Simulation summary

r2SCAN run on Ba3O9Ru2Sr in C2/c, No. 15 finished: compression modulus = 95 GPa
r2SCAN run on Cd2NNb3 in P4132, No. 213 finished: compression modulus = 184 GPa
r2SCAN+rVV10 run on Ba3GeO5 in I4/mcm, No. 140 finished: compression modulus = 82 GPa
r2SCAN+rVV10 run on MnP-type TeZr in Pnma, No. 62 finished: compression modulus = 95 GPa
r2SCAN+rVV10 run on B2Rh5Sc3 in P4/mbm, No. 127 finished: compression modulus = 195 GPa
r2SCAN+D4 run on Ag2SeCl6 in R-3 finished: compression modulus = 18 GPa
r2SCAN+rVV10 run on MgRhSn4 in I4/mcm finished: compression modulus = 74 GPa
r2SCAN+rVV10 run on K2Se5Sn2 in C2/c, No. 15 finished: compression modulus = 26 GPa
r2SCAN+U run on Bi7CrCu16O32 in C2, No. 5 finished: compression modulus = 146 GPa
r2SCAN run on Bi12In3MnO28 in P1, No. 1 finished: compression modulus = 107 GPa
r2SCAN+rVV10 run on Ag16S16Sn7TaTe8 in P1, No. 1 finished: compression modulus = 37 GPa
r2SCAN run on Ag8Cu8Ge8Hg7NiS32 in C2, No. 5 finished: compression modulus = 69 GPa
r2SCAN run on Fe3Rh4Si in I4/mmm finished: compression modulus = 220 GPa
r2SCAN run on Ba2N8Si5 in Pmn21, No. 31 finished: compression modulus = 174 GPa
r2SCAN+rVV10 run on Ca2O8Sn3 in R-3m, No. 166 finished: compression modulus = 125 GPa
r2SCAN+rVV10 run on Cd4SeTe3 in Pmm2, No. 25 finished: compression modulus = 45 GPa